Calculated properties

formula	symmetry	case	theory	remark	result	measured
Li2PdO2	No. 71	N_O, 6.25% N substitution	r2SCAN0	doubtful	computed maximum gap around the Fermi energy 3.273 eV	-
Pb2SSe(110) surface	No. 123	6.0 Å thick	PW91	-	IP 4.4 eV	-
PbSnSeTe	No. 160	-	DFT (r2SCAN)	-	computed E_gap 0.3 eV	-
Cd6S5Te	P3m1	-	DFT (PBEsol)	-	bulk modulus 57 GPa	-
MnFe3	No. 12	-	MEAM (force field)	-	bulk modulus 159 GPa	-
Ga4AlP5(100) surface	No. 44	7.8 Å thick	PBE0@PBE	-	IP 6.2 eV	-
Ta2Nb2TiC5	No. 8	V_C (q = 0) (site 4 of 5), 30-atom host supercell, chemical potentials taken from the elemental phases	PET-OMat-S (machine-learned potential)	-	E_form 0.2 eV	-
Al6PAs4Sb	P3m1	neutral P-on-Sb antisite, 48-atom cell, from the pure elements	PET-OMat-S (machine-learned potential)	-	E_form -1.2 eV	-
MgCu2ZrC2	No. 123	V_Cu (q = 0), 24-atom host supercell, chemical potentials taken from the elemental phases	MACE-MPA-0 (machine-learned potential)	-	E_form 1.4 eV	-
hexagonal YSi2(11-20) surface	-	8.1 Å thick	DFT (PBE)	-	work function Φ 3.9 eV	YSi2 (phase not stated): work function = 3.26 eV
LiCl	No. 71	Se_Cl, biaxial ε∥ = +1.6% on (110), doping level 1/16	PBE+D3(BJ)	-	computed maximum gap around the Fermi energy 4.783 eV; computed HOMO-LUMO energy gap ΔEHL 0.224 eV	undoped LiCl (NaCl structure, Fm-3m): band gap = 9.4 eV
YSc2InN4	No. 47	O_N (next to 2 In, 2 Sc and 2 Y), 1 out of 16	DFT (PBE)	doubtful: it includes the strain energy of another functional's geometry	ΔE_sub -2.7 eV	-
zinc-blende GaSb(110) surface	No. 216	17.1 Å thick	DFT-LDA	-	mean NN distance 2.615 Å; vertical distance between the film's topmost and bottommost nuclei 15.54 Å; shortest interatomic contact 2.598 Å	-
B2CSe	No. 160	2D form, 4-layer-thick film	DFT-LDA	-	IP 4.1 eV	-
K2NaSb	No. 186	-	PBE0@PBE	-	computed E_gap 1.4 eV	-
TaB2	No. 65	-	DFT (PBE)	-	density of states within about 0.4 eV of the Fermi energy 0.331 states/eV per atom; direction-averaged Drude plasma frequency 8.992 eV; ρ × λ (directional average) 5.923 10⁻¹⁶ Ω m²	-